DFT results

| crystal | case | theory | remark | electrostatic potential of the top vacuum region relative to the bottom one [mV] |
|---|---|---|---|---|
| heterobilayer of PtSSe over SnS2, stacked AbC AcB, with atomic planes S, Pt, Se from the bottom up in the upper layer | anion positions in capital letters, lowest plane first, strained to remove the lattice mismatch | HSE06-D3(BJ) on r2SCAN+rVV10 geometries | not checked against measurements | 743.2 |